Simulation summary

1. free-standing (210) slab of antipolar orthorhombic (Pbca) HfO2 with 8 cation layers, indexed with a = 10.0 Å, b = 5.2 Å, c = 5.0 Å, coverage of 3 H2O per 73 Å² on each surface: r²SCAN+rVV10 (remark: not checked against measurements) mean bond length of OH bound to 3 cations (at the surface) 2.27 Å, mean Bader charge of OH bound to 3 cations (at the surface) -0.69 e